First-principles data

At the DFT (LDA) level, MgZn4O5 [R3m] (remark: doubtful: it includes the strain energy of another functional's geometry) shows a ΔHf of -1.8 eV atom⁻¹.

According to DFT-PBEsol, CGe2Si4 [Cm, no. 8] (remark: doubtful: it includes the strain energy of another functional's geometry) has a ΔHf of 0.2 eV atom⁻¹.

At the DFT-PBE level, Cu3O4Zn [Imm2, no. 44] shows a ΔHf of -0.6 eV atom⁻¹.

At the DFT-PBEsol level, HfTe6VZr [P3m1, no. 156] (remark: doubtful: it includes the strain energy of another functional's geometry) shows a ΔHf of -0.7 eV atom⁻¹.

According to DFT-PBE, WTiMo2Te8 [Pm] (remark: doubtful: it includes the strain energy of another functional's geometry) has a ΔHf of -0.3 eV atom⁻¹.

According to DFT-PBEsol, CsLiO6Ta2 [Pmm2, no. 25] has a ΔHf of -2.6 eV atom⁻¹.

According to DFT-PBE, Cs3H4Na [Pmmm, no. 47] has a ΔHf of -0.1 eV atom⁻¹.

According to MACE-MPA-0 (machine-learned potential), GaScN2 [P3m1] has a ΔHf of -1.0 eV atom⁻¹.

At the DFT-PBEsol level, Pt2MnGa [Fm-3m] shows a ΔHf of -0.4 eV atom⁻¹.

At the DFT-r2SCAN level, AlAuI4 [R-3m, no. 166] (remark: doubtful: it includes the strain energy of another functional's geometry) shows a ΔHf of -0.3 eV atom⁻¹.

According to rev-vdW-DF2, W2MoTiSi5 [Cm] (remark: doubtful: it includes the strain energy of another functional's geometry) has a ΔHf of -0.3 eV atom⁻¹.

At the DFT-r2SCAN level, As2BiMg6Sb [Ama2, no. 40] (remark: doubtful: it includes the strain energy of another functional's geometry) shows a ΔHf of -0.5 eV atom⁻¹.

According to DFT-PBE, AgF3Hg2 [P-3m1, no. 164] (remark: doubtful: it includes the strain energy of another functional's geometry) has a ΔHf of -0.9 eV atom⁻¹.

According to MACE-MPA-0 (machine-learned potential), SnO2 [P21] (remark: doubtful: it relaxed to a cell whose proportions differ from the given one's by over 8%) has a ΔHf of -1.5 eV atom⁻¹. In the lab, SnO2 (P42/mnm) shows a formation enthalpy of -577.6 kJ/mol (298 K).

At the DFT-PBE level, BaO6PbZr2 [Pmm2, no. 25] shows a ΔHf of -2.9 eV atom⁻¹.

According to DFT-PBEsol, Au2PbS3 [Cc] (remark: doubtful: it includes the strain energy of another functional's geometry) has a ΔHf of 0.0 eV atom⁻¹.